Simulation summary

compound  symmetry  method  polycrystalline longitudinal sound velocity [km/s]  polycrystalline transverse sound velocity [km/s]  ΘD (elastic) [K]
MgZr3  Pmm2  PBEsol  4.670  2.350  279.9
monoclinic In4AlSb2P3  Cm  PET-OMAD-S (machine-learned potential)  4.255  2.275  250.4
tetragonal intermetallic Nb8CuAg3  I4mm  PBEsol  4.788  1.798  236.6
Li3AsSe4  P-43m  PBEsol  3.267  1.582  184.8
cubic intermetallic Cu3PtCd8  Pm-3m  PBEsol  3.164  1.019  127.5
orthorhombic intermetallic Ni5Ag3  Cmmm  PBEsol  5.065  2.502  358.3
monoclinic Si2Se3S  C2  PBEsol  3.504  2.097  237.8
TiRuAl4  Amm2  PBEsol  7.056  4.078  549.5